Computed values

compound, symmetry, system, theory, remark, result
non-crystalline In–Ga–Zn oxide with [In]:[Ga]:[Zn] = 3:2:1, -, "O atom (neighbours Ga at 1.83 Å (which has 4 O), In at 2.10 Å (6 O), In at 2.13 Å (6 O); 2.52 Å from the defect) at interstitial H (charge -1; as H on metal; nearest metals Ga at 1.7 Å, Zn at 1.7 Å, Ga at 2.4 Å, In at 2.9 Å and In at 2.9 Å)", r2SCAN meta-GGA, "not checked against measurements; a learned potential made the glass; usually not the lowest form at this charge; without the cell's charged background, about 0.2 eV higher per unit of positive charge; with the core hole its sign may differ", initial-state chemical shift of the O 1s binding energy from its mean in the defect-free film -0.14 eV; defect-induced initial-state shift in the O 1s binding energy of the same atom -0.59 eV
"NH2/NH-terminated amorphous Si3N4 (4.3 NH2/nm², 4.3 NH/nm²)", -, "band of the Si-N stretch of NH2 bonded to Si (mixed with the motion of the slab's own bonds; the higher in wavenumber of 2 such; 2 modes per cell) at the reacting site after the step N-H* + SiMe3(NMe2) → N-SiMe3* + HNMe2, 1.2 nm² cell", r²SCAN+rVV10, "not checked against measurements; one small patch, and a learned potential made the glass; the product may have lower forms", IR intensity per cell with the field normal to the surface 41 km/mol
(101)-oriented α-cristobalite SiO2 with 4.9 single surface silanol groups per square nanometer, -, "etch step (*O)3SiCl + HCl(g) + H2O(g) → (*O)2SiCl2 + *OH + H2O(g) (HCl breaking the Si-O back bond, with H2O as the proton's relay), 1.63 nm² cell", HSE06-D3(BJ)//r²SCAN+rVV10 with a CCSD(T) cluster correction, r2SCAN+rVV10 missed its lab check on barriers; a higher saddle may lie on the way; a lower path may exist, ΔE‡ measured from the separated reactants 1.20 eV; reverse activation barrier with respect to the adsorbed final state 0.48 eV
"fluorinated monoclinic HfO2(-111), with 18.3 F per nm²", -, "Xe atom (bonded to 2 F) of intact adsorbed XeF2, coverage 0.76 per nm²", r²SCAN on r²SCAN+rVV10 geometries, "the surface is metastable, as it has a lower form; a bond of the surface opens", Bader effective charge of xenon in the ground state 1.28 e
4H-silicon carbide, -, "complex of vanadium at the silicon position and a carbon monovacancy, on the hexagonal site of C and the hexagonal site of Si, net spin 0 μB at charge -1 and 1 μB at charge -2, in a metastable form at charge -2", HSE06 hybrid DFT, "such barriers missed their lab check, and real ones can be far lower", Marcus barrier for electron capture in charge state -1 0.02 eV
ordered Hf0.5Zr0.5O2, "Pc, no. 7", "(C_O + N_O) complex, polar orthorhombic phase, Hf and Zr in alternate (001) planes, charge 0, spin 1/2, on the O site with 2 Hf and 2 Zr at a mean 2.19 Å and the O site with 2 Hf and 2 Zr at a mean 2.19 Å, about C1 symmetry, nucleus: Hf with 6 O at 2.03 to 2.39 Å and 1 C at 2.60 Å, 2.6 Å from the atom with the most spin", DD-PBE0 on HSE06 geometries, the isotropic part lacks core polarization, isotropic hyperfine coupling constant of ¹⁷⁷Hf 33.1 MHz; ¹⁷⁷Hf anisotropic hyperfine parameter b (A∥ = a + 2b) 6.20 MHz
elementary step CH3CH2I* → CH2CH2I* + H* on EtCp-covered Ir(111) (1.9 EtCp nm⁻²), -, 1.61 nm² cell, harmonic transition-state theory on r²SCAN+rVV10//rev-vdW-DF2, the same calculation in rev-vdW-DF2 missed its lab check on clean surfaces' barriers; further bonds break past the saddle, "log10 of the forward rate coefficient in s⁻¹ at 200 °C 10.8; log10 of the forward rate coefficient in s⁻¹ at 300 °C 11.2; log10 of the forward rate coefficient in s⁻¹ at 400 °C 11.5; log10 of the site-normalized backward rate constant in s⁻¹ at unit coverages, 300 °C 10.6"
freestanding ZnO thin film with (100) surfaces and 8 cation layers derived from the Fm-3m rocksalt structure, -, "2×2 cell, with 2 H2O taken up on each face per 36 Å² cell", r²SCAN on r²SCAN+rVV10 geometries, not checked against measurements; sensitive to the arrangement of H, abs. face-to-face vacuum-level offset 0.02 eV